Computed values

formula; symmetry; case; functional; defect formation energy [eV]
Zr2ZnSi; Amm2; neutral Zr vacancy (next to 4 Si and 3 Zn), 28-atom cell, from the pure elements; r²SCAN+rVV10; 4.54